Calculated properties

gallium zinc oxide (amorphous, 1 Ga per 1 Zn), O atom (bonded to 1 Ga and 3 Zn; 2.95 Å from the defect) at interstitial H (charge -1; as H on metal; nearest metals Zn at 1.6 Å, Zn at 1.9 Å, Ga at 2.2 Å, Ga at 3.0 Å and Ga at 3.1 Å) by r2SCAN (remark: such values missed their lab check; a learned potential made the glass; usually not the lowest form at this charge) => quadrupole coupling C_Q of ¹⁷O -3.69 MHz, field-gradient asymmetry η 0.72
gallium zinc oxide (amorphous, 1 Ga per 5 Zn), O atom (bonded to 1 Ga and 3 Zn; 3.86 Å from the defect) at an O vacancy (charge +2; the missing O was bonded to 1 Ga and 2 Zn; nearest metals Zn at 2.3 Å, Zn at 2.6 Å, Zn at 2.7 Å, Zn at 2.7 Å and Ga at 3.1 Å) by LAK on r2SCAN geometries (remark: such values missed their lab check; a learned potential made the glass; includes a lasting rearrangement of the glass) => quadrupole coupling C_Q of ¹⁷O -2.56 MHz
a-InGaZnO (In:Ga:Zn = 1:3:2), O atom (bonded to 1 In and 2 Zn; 3.33 Å from the defect) at an O vacancy (charge +2; the missing O was bonded to 1 In and 2 Ga; nearest metals Ga at 2.2 Å, In at 2.6 Å, Ga at 3.0 Å, Zn at 3.4 Å and In at 3.5 Å) by r2SCAN (remark: such values missed their lab check; a learned potential made the glass; includes a lasting rearrangement of the glass) => quadrupole coupling C_Q of ¹⁷O 5.54 MHz, field-gradient asymmetry η 0.51
amorphous In2O3 (a-In2O3), O atom (bonded to 4 In; 3.97 Å from the defect) at interstitial H (charge -1; as H on metal; nearest metals In at 1.9 Å, In at 2.0 Å, In at 2.9 Å, In at 3.1 Å and In at 3.1 Å) by LAK on r2SCAN geometries (remark: such values missed their lab check; a learned potential made the glass; usually not the lowest form at this charge) => quadrupole coupling C_Q of ¹⁷O -1.49 MHz
amorphous In-Ga-Zn oxide (In:Ga:Zn = 3:1:2), O atom (bonded to 1 In, 1 Ga and 2 Zn at 1.88 to 2.38 Å), defect-free, quenched sample 7 by r2SCAN with semicore states (remark: such values missed their lab check; a learned potential made the glass) => quadrupole coupling C_Q of ¹⁷O 2.65 MHz
a-InGaZnO (In:Ga:Zn = 3:2:1), O atom (bonded to 1 In and 2 Ga; 3.62 Å from the defect) at an O vacancy holding two H (charge +2; as one H on metal and a hydroxyl; the missing O was bonded to 2 In and 1 Zn; nearest metals In at 1.9 Å, Zn at 2.3 Å, In at 2.6 Å, Ga at 2.9 Å and Ga at 3.3 Å) by r2SCAN (remark: such values missed their lab check; a learned potential made the glass) => quadrupole coupling C_Q of ¹⁷O 5.49 MHz, field-gradient asymmetry η 0.21
amorphous InGaZnO4 of low density (5.53 g/cm³), O atom (bonded to 1 Ga and 2 Zn; 3.68 Å from the defect) at an O vacancy (charge 0; the missing O was bonded to 2 In and 1 Zn; nearest metals In at 1.6 Å, In at 1.9 Å, Zn at 3.4 Å, Zn at 3.4 Å and Zn at 3.5 Å) by HSE06 on r2SCAN geometries (remark: such values missed their lab check; a learned potential made the glass) => quadrupole coupling C_Q of ¹⁷O -4.88 MHz
amorphous In-Ga-Zn oxide (In:Ga:Zn = 2:2:1), O atom (bonded to 1 In and 2 Ga; 3.81 Å from the defect) at interstitial H (charge +1; as a hydroxyl; nearest metals Ga at 2.4 Å, In at 2.5 Å, Ga at 2.5 Å, Zn at 2.6 Å and Ga at 2.9 Å) by r2SCAN (remark: such values missed their lab check; a learned potential made the glass) => quadrupole coupling C_Q of ¹⁷O 4.09 MHz, field-gradient asymmetry η 0.40
a-InGaZnO (In:Ga:Zn = 5:1:6), O atom (bonded to 4 Zn; 3.49 Å from the defect) at an O vacancy (charge +2; the missing O was bonded to 2 In and 2 Zn; nearest metals Zn at 2.0 Å, Zn at 2.4 Å, In at 2.4 Å, In at 2.7 Å and Zn at 3.0 Å) by LAK on r2SCAN geometries (remark: such values missed their lab check; a learned potential made the glass) => quadrupole coupling C_Q of ¹⁷O -3.42 MHz
a-InGaZnO (In:Ga:Zn = 5:1:3), O atom (bonded to 3 In and 1 Zn at 2.07 to 2.22 Å), pristine, quenched model 4 by r2SCAN (remark: such values missed their lab check; a learned potential made the glass) => quadrupole coupling C_Q of ¹⁷O -2.36 MHz, field-gradient asymmetry η 0.67
a-InGaZnO (In:Ga:Zn = 1:2:1), O atom (neighbours Zn at 1.91 Å (which has 4 O), Zn at 1.92 Å (4 O), In at 2.19 Å (4 O), Zn at 2.25 Å (4 O); 2.25 Å from the defect) at an O vacancy holding one H (charge +1; as H on metal; the missing O was bonded to 1 In, 1 Ga and 1 Zn; nearest metals Ga at 1.8 Å, In at 2.1 Å, Zn at 2.5 Å, Ga at 2.8 Å and Zn at 3.4 Å) by r2SCAN (remark: such values missed their lab check; a learned potential made the glass) => quadrupole coupling C_Q of ¹⁷O -3.40 MHz, field-gradient asymmetry η 0.83
indium zinc oxide (amorphous, 1 In per 5 Zn), O atom (bonded to 1 In and 3 Zn; 3.27 Å from the defect) at an O vacancy (charge 0; the missing O was bonded to 4 Zn; nearest metals Zn at 1.4 Å, Zn at 1.7 Å, Zn at 2.1 Å, Zn at 2.5 Å and Zn at 3.6 Å) by LAK on r2SCAN geometries (remark: such values missed their lab check; a learned potential made the glass) => quadrupole coupling C_Q of ¹⁷O -1.89 MHz